DFT results

When SnCdS₃ in R3̄, no. 148 is calculated with HSE06+D3(BJ), the volume per atom is 21.3 A^3/atom.
We ran r²SCAN on LaSc3N4 in P-6m2 and found that its formation enthalpy is -1.77 eV per atom.